When monoclinic ordered Ge0.5Si2.5N4 in Pm is calculated with GFN1-xTB (tight binding), the electron band mass is 0.89 m0.

We ran PBE+D3 on orthorhombic ordered InSe0.5S0.5 in Pmn21 (+1.6% biaxial strain in the (001) plane) and found that its electron band mass is 0.41 m0.

We ran DFT (PBE) on tetragonal ordered BaZr0.5Ti0.5O3 in P4mm (-3.6% biaxial strain in the (001) plane, other dimensions held) (remark: doubtful) and found that its electron band mass is 0.66 m0.

When orthorhombic SiSe2 is calculated with r2SCAN+rVV10, the electron band mass is 0.67 m0.

When orthorhombic LaScO3 in Pnma (-1% biaxial strain in the (001) plane) is calculated with DFT (PBE), the electron band mass is 1.18 m0.

We ran DFT (PBEsol) on Zn2SnSiO6 in R3 and found that its electron band mass is 0.24 m0.

We ran DFT (PBE) on orthorhombic SrMgHfZrO6 in Pmm2 and found that its electron band mass is 0.46 m0.

We ran DFT (PBEsol) on trigonal ordered In0.25Al0.75P in P3m1 (+3% biaxial strain in the (11-20) plane, other dimensions held) and found that its electron band mass is 0.38 m0.